With r2SCAN, we obtain for Li2NiSi3 in No. 194 an average volume per atom of 13.2 Å^3/atom.

With r²SCAN+rVV10, we obtain for BeGaPTe in No. 156 an average volume per atom of 21.2 Å^3/atom.